DFT results

Compound & Symmetry & Functional & Remark & Top optical phonon [cm⁻¹] \\
\hline
PdAg3Zn4 & P4/mmm & PBEsol & without LO-TO splitting & 182 \\